Calculated properties

Q: What does ωB97M-V//ωB97X-D3(BJ) give for the gas-phase dissociative electron attachment e⁻ + Zn(OH)(hfac) → Zn(OH) + hfac⁻ (hfac: hexafluoroacetylacetonato) (remark: not checked against measurements)?
A: The thermochemical threshold energy at 0 K is 0.26 eV.

Task: estimate the optB88-vdW//rev-vdW-DF2 result for PtF3 on the Si-terminated PtSi(011) surface (axes b < a < c) (remark: the same calculation in rev-vdW-DF2 missed its lab check on binding energies; some starts fell apart, so it may be short-lived).
Answer: harmonic free energy of adsorption at 10 Pa (200 °C) -3.92 eV, harmonic free energy of adsorption at 10 Pa (300 °C) -3.64 eV and harmonic free energy of adsorption at 10 Pa (400 °C) -3.37 eV

Q: What does optB88-vdW//rev-vdW-DF2 give for the reaction CH2NH2* → CH2NH* + H* on Mo(111) (remark: not checked against measurements)?
A: The reaction energy (each species adsorbed separately) is -0.59 eV.

Q: What does r2SCAN with HSE06 band edges + a polaron self-interaction correction give for substitutional sodium on the magnesium site in normal spinel magnesium aluminium oxide (remark: such peaks were too low in GaN; this method missed its lab check on levels)?
A: The emission peak if radiative (electron capture at charge 0) is 3.88 eV.

Q: What does hybrid DFT (HSE06) give for argon in an interstitial position in ordered In0.125Al0.875N (space group Cm) (ordered alloy)?
A: The distance from the Ar atom to its nearest neighbour, N (charge +2) is 1.77 Å, the distance from the Ar atom to its nearest neighbour, N (charge +1) is 2.07 Å and the distance from the Ar atom to its nearest neighbour, Al (charge 0) is 2.12 Å.

Q: What does B2GP-PLYP-D3(BJ)//ωB97X-D3(BJ) give for the dissociation of an isolated AlH(PH3) molecule into Al(PH3) and H⁻ upon capture of a free electron (remark: not checked against measurements)?
A: The thermochemical threshold energy at 0 K is 2.39 eV.

Q: What does hybrid DFT (HSE06) give for substitutional palladium on the aluminum site in aluminium nitride (AlN) (lowest-energy structure taken separately for each charge) (remark: not checked against measurements)?
A: The transition level above the valence band top at a hydrostatic volume change of -1.5% (0/-1) is 2.545 eV, the transition level above the valence band top at a hydrostatic volume change of +1.5% (0/-1) is 2.491 eV, the transition level above the valence band top at +2% biaxial strain in the (001) plane (0/-1) is 2.197 eV, the transition level above the valence band top at -1% strain under uniaxial stress along [100] in the most favourable orientation (0/-1) is 2.549 eV and the transition level above the valence band top at +1% strain under uniaxial stress along [100] in the most favourable orientation (0/-1) is 2.426 eV.

Task: estimate the scalar-relativistic r2SCAN result for an isolated Ti⁰–Pt⁰ atom pair (lowest-energy electronic solution found).
Answer: energy of the next electron configuration found above the lowest (2 Å apart) 0.47 eV

Q: What does rev-vdW-DF2 give for Ru2 cluster adsorbed on clean alpha-Al2O3(0001) (lowest total energy among the structures sampled, no cluster-surface reaction) (remark: the same calculation in r2SCAN+rVV10 missed its lab check; the flat form isn't level)?
A: The binding energy per atom against isolated adatoms (positive if bound) is 1.48 eV, the energy to detach one atom as an isolated adatom is 2.96 eV, the energy per atom relative to the bulk metal is 3.64 eV and the binding energy per atom against free atoms (positive if bound) is 3.52 eV.

Task: estimate the r2SCAN+rVV10 result for a 5-layer stack of BN in Ab Ca Ac Cb Bc stacking (stacking order: bottom → top, anions: uppercase) (remark: not checked against measurements).
Answer: interlayer binding energy (per interface) 21.44 meV/Å², electrostatic potential step (vacuum above minus below) 4.7 mV and out-of-plane 2D polarization (positive upward) 0.042 pC/m

Task: estimate the transition-state theory on r2SCAN+rVV10 result for a lone Zn ad-atom directly on GaN(10-10), with no layer in between (remark: this method missed its lab check on barriers).
Answer: rate per path of hopping in the second easiest direction (25 °C) 0.0099 s⁻¹, rate per path of hopping in the second easiest direction (100 °C) 13 s⁻¹, rate per path of hopping in the second easiest direction (250 °C) 47000 s⁻¹ and rate per path of hopping in the second easiest direction (400 °C) 4.5e+06 s⁻¹

Q: What does HSE06 on r2SCAN geometries give for an O atom (bonded to 3 In; to 4 In without the defect; 3.45 Å from the defect) at interstitial H (charge -1; as a hydroxyl; nearest metals Ga at 2.3 Å, Zn at 2.5 Å, Zn at 2.6 Å, In at 3.0 Å and Zn at 3.1 Å) in amorphous InGaZnO4 cooled from the melt at 3 K/ps (remark: such values missed their lab check; a learned potential made the glass; it may ionize in a larger cell; metals trap two of the electrons, and in HSE06 such forms are almost never as stable as charge +1)?
A: The quadrupole coupling C_Q of ¹⁷O is 5.81 MHz.

Task: estimate the r2SCAN+rVV10 result for tetragonal (P42/nmc) HfO2 with Ta on 6.25% of the cation sites and N on 3.12% of the anion sites (stress-free, one quasi-random Hf30Ta2O62N2 cell) (remark: the tetragonal cell is distorted, and is tetragonal only on average).
Answer: volume per cation site 33.30 Å³

Q: What does transition-state theory on r2SCAN+rVV10 give for the reaction Ru(tmm)(CO)3 → Ru(tmm)(CO)2* + CO* (Ru(tmm)(CO)3 = tricarbonyl(trimethylenemethane)ruthenium) on (0001)-oriented Ru with a (2×2) superstructure of hcp-bound O (one O per four surface Ru atoms) (supercell area 1.01 nm², p_gas = 10 Pa) (remark: this method missed its lab check on sticking probabilities; the product can fall back, so it assumes a further step that takes 1 s)?
A: The log10 of the net rate per site in s⁻¹, ignoring competing reactions (150 °C) is 1.2, the log10 of the net rate per site in s⁻¹, ignoring competing reactions (250 °C) is 1.1, the log10 of the net rate per site in s⁻¹, ignoring competing reactions (350 °C) is 1.1 and the log10 of the net rate per site in s⁻¹, ignoring competing reactions (450 °C) is 1.0.

Q: What does PBE0-D3(BJ)//ωB97X-D3(BJ) give for the reaction GaBr3(g) + e⁻ → GaBr2⁺(g) + Br⁻(g) + e⁻ (remark: not checked against measurements)?
A: The thermochemical threshold energy at 0 K is 8.04 eV.

Q: What does DFT (r2SCAN) give for substitutional phosphorus on the oxygen site in magnesium monoxide (MgO) (in the q = -1 charge state)?
A: The on-site force constant of P (in any direction) is 25.2 eV/Å².

Q: What does HSE06-D3(BJ)//r2SCAN+rVV10 give for the reaction Si3H8(g) → Si3H7* + H* (dissociative adsorption) at two bonded surface atoms (bare Si and bare Si) on otherwise saturated H/Si(110) surface (1.25 nm² supercell) (remark: its k-points omit Γ, so the gap may be too wide)?
A: The theoretical gap of the thin slab with its surface states (before the step) is 1.40 eV, the highest occupied level of the slab (before the step, relative to vacuum) is -5.35 eV, the lowest unoccupied level of the slab (before the step, relative to vacuum) is -3.95 eV, the theoretical gap of the thin slab with its surface states (at the transition state) is 1.91 eV and the theoretical gap of the thin slab with its surface states (with the products adsorbed) is 2.49 eV.

Task: estimate the B2GP-PLYP-D3(BJ)//ωB97X-D3(BJ) result for the CH2SH⁺ + CH2SH + 2e⁻ channel in electron ionization of gaseous HSCH2CH2SH (parent molecule: 1,2-ethanedithiol) (remark: not checked against measurements).
Answer: thermochemical threshold energy at 0 K 10.74 eV

Task: estimate the transition-state theory with Eckart tunneling on ωB97M-V//ωB97X-D3(BJ) result for the gas-phase protolysis SiHCl3 + HN(CH3)2 → SiHCl2N(CH3)2 + HCl (remark: this method missed its lab check on rates).
Answer: log10 of the rate constant in cm³ molecule⁻¹ s⁻¹ (100 °C, high-pressure limit) -17.3, log10 of the rate constant in cm³ molecule⁻¹ s⁻¹ (200 °C, high-pressure limit) -16.7, log10 of the rate constant in cm³ molecule⁻¹ s⁻¹ (300 °C, high-pressure limit) -16.4 and log10 of the rate constant in cm³ molecule⁻¹ s⁻¹ (400 °C, high-pressure limit) -16.1

Q: What does rev-vdW-DF2 give for O in place of one Si atom in the top plane of the Si-terminated NiSi2(111) surface (O relaxes off the site) (remark: this method missed its lab check on pure metals)?
A: The substitution energy (O taken from gaseous H2O minus H2, Si returned to solid Si) is 1.09 eV and the segregation energy (from the like site 4.6 Å deep, negative if this site is favored) is -0.44 eV.

Task: estimate the ωB97X-D3(BJ) result for the gas-phase reaction RuO4 + Si(NH2)(OSiH3)3 → RuO3(OSi(OSiH3)3)(NH2) (second reactant: a molecular model of an amino group on oxide; surface modeled: silicon oxynitride) (remark: a species has a lower, rearranged form).
Answer: Hirshfeld charge on the Ru in the product 1.03 e and Hirshfeld charge on the Si at the reaction site in the product 0.57 e

Task: estimate the HSE06 (partly with r2SCAN force constants) + T-matrix and Boltzmann transport result for Si on Hf's site in monoclinic HfO2 (space group P21/c) (charge -2, no free-carrier scattering, 1e20 defects/cm³) (remark: the same calculation in r2SCAN missed its lab check on dopants that give free carriers; the defect's scattering is probably a little low; the host's anharmonic force constants fit less well than usual).
Answer: mean phonon-defect scattering rate from the force-constant change alone (1.5 THz) 5.7 ns⁻¹, mean phonon-defect scattering rate from the force-constant change alone (2 THz) 25 ns⁻¹, mean phonon-defect scattering rate from the force-constant change alone (3 THz) 88 ns⁻¹, mean phonon-defect scattering rate from the force-constant change alone (4 THz) 77 ns⁻¹, mean phonon-defect scattering rate from the force-constant change alone (6 THz) 80 ns⁻¹ and mean phonon-defect scattering rate from the force-constant change alone (8 THz) 110 ns⁻¹

Q: What does RPBE on r2SCAN+rVV10 geometries give for the W(111)/wz-AlN(0001)/W(111) heterostructure under short-circuit conditions (MFM stack with abrupt interfaces, single-domain FE of 8 cation layers, BCC tungsten strained to the FE lattice) (remark: not checked against measurements)?
A: The out-of-plane electric field in the film (negative if it opposes the polarization) is -1.1 MV/cm.

Task: estimate the HSE06 + Boltzmann transport with a constant mean free path result for D0a TiCu3 (relaxed using the r2SCAN functional, a the shortest axis and b the longest) (remark: not checked against measurements).
Answer: transverse orbital magnetoresistance Δρ/ρ (averaged over three axes, with field times mean free path at 100 T nm) 1.9 %, transverse orbital magnetoresistance Δρ/ρ (averaged over three axes, with field times mean free path at 1000 T nm) 33 %, longitudinal orbital magnetoresistance Δρ/ρ (averaged over three axes, with field times mean free path at 100 T nm) 1.3 % and longitudinal orbital magnetoresistance Δρ/ρ (averaged over three axes, with field times mean free path at 1000 T nm) 16 %